First-principles data

Calculations on hexagonal PdTa3S6 (P63/mcm) with DFT-r2SCAN yield a Pd-site μ_spin magnitude (incl. SOC) of 0.41 μ_B and a net spin magnetic moment including spin–orbit interaction of 1.03 μB per formula unit.